DFT results

compound	space group	system	method	result
CaGeO3 (calcium metagermanate)	R-3, no. 148	V_Ge[0], 40 atoms per supercell	BLYP	net spin moment of the cell 4 μB; largest spin moment on one atom 0.618 μB
Fe-Co-Pd compound FeCoPd2	I4/mmm, no. 139	V_Fe[0], 32-atom cell, chemical potentials of the pure elements	DFT-r2SCAN	formation energy 1.81 eV